r2SCAN+rVV10 run on Rb2NaUSe4 (space group #10) finished: V/N = 30.7 Å³ per atom
r2SCAN+rVV10 run on SnTe3 (space group #123) finished: shear modulus = 13.2 GPa, elastic modulus (E) = 36.4 GPa, Poisson's ratio = 0.38, density = 6.55 g/cm^3, bulk modulus (K) = 50.3 GPa, universal anisotropic index = 16
DFT-r2SCAN run on Bi6ZnO7(PO4)2 (space group #5) finished: mean Bader charge on bismuth atoms = 2.00 e, mean Bader charge on zinc atoms = 1.35 e, mean Bader charge on phosphorus atoms = 3.85 e, mean Bader charge on oxygen atoms = -1.40 e
DFT-r2SCAN run on Sc2MgAl5 (space group #38) finished: electric field gradient V_zz at Mg = -0.58 ×10²¹ V/m², quadrupole asymmetry parameter for magnesium = 0.42, Mg quadrupolar coupling constant C_Q (absolute value) = 2.80 MHz, highest pure quadrupole resonance frequency of magnesium = 0.815 MHz
DFT-r2SCAN run on Pd2PtAg (space group R3m) finished: average spin moment per Pt atom including induced moments = 0.26 Bohr magnetons
DFT-r2SCAN run on MgCuZn4 (space group #51) finished: Cu quadrupolar coupling constant C_Q (absolute value) = 7.13 MHz, highest pure quadrupole resonance frequency of copper = 3.74 MHz
r2SCAN+rVV10 run on Y4SbTe3 (space group #221) finished: mean Y Bader volume = 17.1 Å3, mean Sb Bader volume = 42.4 Å3, mean Te Bader volume = 40.4 Å3
DFT-r2SCAN run on Rb3In(IO3)6 (space group P-1) finished: m_e* = 0.87 m_e
DFT-r2SCAN run on Rh3Te2 (space group #72) finished: heat of formation = -0.28 eV/atom
DFT-r2SCAN run on Mn2Ni3Ga (space group #164) finished: bare Drude plasma energy = 5.94 eV, minimum principal-axis bare plasma energy ħω_p,min = 5.11 eV, energy of the lowest-lying plasmon = 15.17 eV, plasmonic FOM (−Re ε/Im ε) at 633 nm = 0.03, total solar absorptance of an opaque surface = 41 %, daylight transmission at 10 nm thickness = 34 %
DFT-r2SCAN run on Mg8PdAu2 (space group #71) finished: heat of formation = -0.42 eV/atom
DFT-r2SCAN run on Hf2ZrNiPd3As4 (space group Pm) finished: mean Hf Bader volume = 13.8 Å3, mean Zr Bader volume = 13.8 Å3, mean Ni Bader volume = 13.4 Å3, mean Pd Bader volume = 17.9 Å3, mean As Bader volume = 20.9 Å3